First-principles data

GW (G0W0 from r2SCAN) run on Nb3VO8F4 [Pmm2], on the lattice of TaNb3O8F4 finished: theoretical band gap = 3.05 eV
MGGAC run on orthorhombic Cs₄Ge₂Cl₄IBr₃ [Amm2] finished: theoretical band gap = 2.13 eV
r²SCAN run on hexagonal YIr₂In [P6₃/mmc], +3% [1-100] uniaxial strain finished: theoretical band gap = 0.00 eV
mBEEF run on rhombohedral Pb₃Mg₂Se₅ [R-3m] finished: theoretical band gap = 0.67 eV
HSE run on orthorhombic Sr₂CdSb₂ [Cmc2₁] finished: theoretical band gap = 1.24 eV
HSE run on trigonal GeS₂ [P3₁21] finished: theoretical band gap = 3.14 eV [experiment: GeS2 (phase not stated): band gap 3.4 eV]
HSE run on rhombohedral Mg₄Hg₃S₆Se [R3m] finished: theoretical band gap = 1.55 eV
HSE06+D3 run on trigonal Hf₂Zr₂S₇Se [P3m1], +1% [0001] uniaxial strain finished: theoretical band gap = 1.16 eV